{"compound": "α-Ge", "system": "Zn_i center, at the measured lattice, charge +1, spin 1/2, about Td symmetry, nucleus: Ge with 4 Ge at 2.44 to 2.45 Å, 10.11 Å from the atom with the most spin, mean of 12 alike", "method": "HSE06", "remark": "probably depends on the cell's size; the isotropic part lacks core polarization", "isotropic hyperfine coupling A_iso of the ⁷³Ge nucleus [MHz]": -2.70, "⁷³Ge anisotropic hf coupling A_aniso (A∥ = A_iso + 2A_aniso) [MHz]": -0.12}